Computed values

At the r²SCAN level, TiCrIr6 (P-6m2) shows a log moment slope with log volume of 3.71 and a hydrostatic bulk modulus of 306 GPa.

At the r²SCAN level, Sr3CaRh8 (R3m) shows a log moment slope with log volume of 4.21 and a hydrostatic bulk modulus of 121 GPa.

At the r²SCAN level, cerium monosulfide (#225) shows a log moment slope with log volume of 0.76 and a hydrostatic bulk modulus of 76.0 GPa. As measured, it has a bulk modulus of 82 GPa (static compression).

According to r²SCAN, Fe$_3$RuSc$_2$ (#194) has a log moment slope with log volume of 0.92 and a hydrostatic bulk modulus of 136 GPa.

According to r²SCAN, TbCo4B (P6/mmm) (remark: 4f moments left out) has a log moment slope with log volume of 1.29 and a hydrostatic bulk modulus of 166 GPa.

At the r²SCAN level, NbSbTi$_6$ (#38) shows a log moment slope with log volume of 2.56 and a hydrostatic bulk modulus of 114 GPa.

At the r²SCAN level, HfNi2B4 (Immm) shows a log moment slope with log volume of 5.55 and a hydrostatic bulk modulus of 248 GPa.

According to r²SCAN, C14 Co$_2$Mg (#194) has a log moment slope with log volume of 0.63 and a hydrostatic bulk modulus of 121 GPa.

According to r²SCAN, NiPt (#12) has a log moment slope with log volume of 0.77 and a hydrostatic bulk modulus of 224 GPa.

At the r²SCAN level, Al$_3$FeGe$_2$Sc$_3$ (#189) shows a log moment slope with log volume of 2.98 and a hydrostatic bulk modulus of 103 GPa.

At the r²SCAN level, HfInMn$_4$ (#216) shows a log moment slope with log volume of 1.33 and a hydrostatic bulk modulus of 64.5 GPa.

At the r²SCAN level, HfIn$_6$Sc$_5$ (#71) shows a log moment slope with log volume of 0.34 and a hydrostatic bulk modulus of 75.1 GPa.

According to r²SCAN, C$_4$CrTa$_2$Y (#63) has a log moment slope with log volume of 4.05 and a hydrostatic bulk modulus of 235 GPa.

At the r²SCAN level, S$_8$Y$_6$Zr (#225) shows a log moment slope with log volume of 7.31 and a hydrostatic bulk modulus of 87.9 GPa.

According to r²SCAN, FePtRh$_2$ (#119) has a log moment slope with log volume of 1.51 and a hydrostatic bulk modulus of 239 GPa.

At the r²SCAN level, Co$_6$Sn$_6$Ti (#191) shows a log moment slope with log volume of 0.97 and a hydrostatic bulk modulus of 130 GPa.